* CaF2-type platinum dialuminide: GGA-PBEsol frequency of the lowest Γ-point optical mode (negative values denote imaginary frequencies) 240.9 cm^-1
* GaAlPSb in Pmm2: GGA-PBEsol frequency of the lowest Γ-point optical mode (negative values denote imaginary frequencies) 72.76 cm^-1
* fluorite-type Al₂Cu in Fm3̄m: GGA-PBEsol frequency of the lowest Γ-point optical mode (negative values denote imaginary frequencies) 267.7 cm^-1
* cubic As₃In₄P in P4̄3m: r²SCAN frequency of the lowest Γ-point optical mode (negative values denote imaginary frequencies) 55.74 cm^-1
* rhombohedral AlClLiP in R3m: PET-OMAD-S (machine-learned potential) frequency of the lowest Γ-point optical mode (negative values denote imaginary frequencies) -67.41 cm^-1
* rhombohedral Al₂BiO₆Sc in R3: GGA-PBE frequency of the lowest Γ-point optical mode (negative values denote imaginary frequencies) 126.4 cm^-1, direction-averaged optical dielectric constant 5.241, zero-frequency electronic refractive index (directional average) 2.289, linear birefringence (e-ray index minus o-ray index) -0.023
* hexagonal AgInNi in P6₃/mmc: PET-OMat-S (machine-learned potential) frequency of the lowest Γ-point optical mode (negative values denote imaginary frequencies) -60.38 cm^-1
* marcasite-type ruthenium diantimonide, +1.5% biaxial strain in (100), no Poisson relaxation: PET-OMat-S (machine-learned potential) frequency of the lowest Γ-point optical mode (negative values denote imaginary frequencies) 86.40 cm^-1
* Y2Se3 in R-3m, on the lattice of Bi2Se3: PBE+D3(BJ) frequency of the lowest Γ-point optical mode (negative values denote imaginary frequencies) 54.50 cm^-1
* tetragonal C₂NbTa in P4/mmm: AM05 frequency of the lowest Γ-point optical mode (negative values denote imaginary frequencies) 183.2 cm^-1
* germanium(II) selenide (GeSe), 2D sheet, in-plane ε_xx = ε_yy = +1%: GGA-PBEsol frequency of the lowest Γ-point optical mode (negative values denote imaginary frequencies) 70.36 cm^-1
* trigonal S₂Sc₂Se in P3̄m1: PET-OMat-S+D3(BJ) (machine-learned potential) frequency of the lowest Γ-point optical mode (negative values denote imaginary frequencies) -29.54 cm^-1
* trigonal CdMgTe₂ in P3m1: GGA-PBE frequency of the lowest Γ-point optical mode (negative values denote imaginary frequencies) 31.74 cm^-1
* NaBiZr2O6 in R3, +2% biaxial strain in the (10-10) plane: r²SCAN frequency of the lowest Γ-point optical mode (negative values denote imaginary frequencies) 95.04 cm^-1, direction-averaged optical dielectric constant 4.684, zero-frequency electronic refractive index (directional average) 2.164
* Sc3InAlN5 in Cm: r²SCAN frequency of the lowest Γ-point optical mode (negative values denote imaginary frequencies) 138.8 cm^-1, direction-averaged optical dielectric constant 7.953, zero-frequency electronic refractive index (directional average) 2.820
* monoclinic Hf₂MoSi₄Ti in Pm: SevenNet-l3i5 (machine-learned potential) frequency of the lowest Γ-point optical mode (negative values denote imaginary frequencies) 102.6 cm^-1
* MoSe₄W, 2D sheet: GFN1-xTB (tight binding) frequency of the lowest Γ-point optical mode (negative values denote imaginary frequencies) 88.28 cm^-1
* orthorhombic CuNi₅Sb₂ in Amm2: MACE-MPA-0 (machine-learned potential) frequency of the lowest Γ-point optical mode (negative values denote imaginary frequencies) 84.60 cm^-1
* tetragonal CNNb₂W₂ in P4mm: PET-OMat-S (machine-learned potential) frequency of the lowest Γ-point optical mode (negative values denote imaginary frequencies) 117.5 cm^-1
* Hg4Zn4S7Se in P3m1: Stillinger-Weber (force field) frequency of the lowest Γ-point optical mode (negative values denote imaginary frequencies) 23.10 cm^-1
* rhombohedral HgPbS₂ in R3m: PET-OMat-S (machine-learned potential) frequency of the lowest Γ-point optical mode (negative values denote imaginary frequencies) 16.44 cm^-1
* fluorite-type cobalt disilicide in Fm3̄m, -2.25% biaxial strain in (111), no Poisson relaxation: PET-OMAD-S (machine-learned potential) frequency of the lowest Γ-point optical mode (negative values denote imaginary frequencies) 355.8 cm^-1
* rhombohedral copper indium ditelluride (CuInTe₂) in R3̄m: PET-MAD-S 1.6 (machine-learned potential) frequency of the lowest Γ-point optical mode (negative values denote imaginary frequencies) 40.00 cm^-1
* rock-salt ScN in Fm-3m, +2% biaxial strain in the (001) plane: GGA-PBE frequency of the lowest Γ-point optical mode (negative values denote imaginary frequencies) 214.5 cm^-1
* tetragonal HfS₈Ta₂Zr in P422: PET-MAD-S 1.6 (machine-learned potential) frequency of the lowest Γ-point optical mode (negative values denote imaginary frequencies) -68.07 cm^-1
* orthorhombic GeSi₃W₂ in Cmmm: GGA-PBEsol frequency of the lowest Γ-point optical mode (negative values denote imaginary frequencies) 121.2 cm^-1
* B27 titanium monosilicide, +3% [010] uniaxial strain: MACE-MPA-0 (machine-learned potential) frequency of the lowest Γ-point optical mode (negative values denote imaginary frequencies) 143.7 cm^-1
* Bi2ScFeO6 in R3: GGA-PBEsol frequency of the lowest Γ-point optical mode (negative values denote imaginary frequencies) 85.97 cm^-1
* LuScAl2O6 in P21/c: SevenNet-0+D3(BJ) (machine-learned potential) frequency of the lowest Γ-point optical mode (negative values denote imaginary frequencies) -80.35 cm^-1
* zinc blende mercury(II) selenide in F4̄3m, (111) plane strained biaxially by -1.2%: PBEsol+D3(BJ)-ATM frequency of the lowest Γ-point optical mode (negative values denote imaginary frequencies) 135.3 cm^-1
* carbon (C), 2D sheet, +2% in-plane uniaxial strain perpendicular to the shortest lattice vector: AM05 frequency of the lowest Γ-point optical mode (negative values denote imaginary frequencies) 878.3 cm^-1
* trigonal HgS₂Zn in P3m1, -1.6% [0001] uniaxial strain: PET-MAD-S 1.6 (machine-learned potential) frequency of the lowest Γ-point optical mode (negative values denote imaginary frequencies) 37.87 cm^-1